Calculated properties

With r2SCAN+rVV10, we obtain for P-6m2 WN(0001) on Pca21 ZrO2(210) (remark: this method failed a lab check: work of separation) a work of separation of 2.29 J/m².
Calculations on the largely disordered Ca–amorphous HfSiO₄ interface, with 2 O/nm² at the interface with r2SCAN (remark: a learned potential made the glass) yield a work function of the parted electrode of 2.838 eV and a unrelaxed work of separation of 2.999 J/m².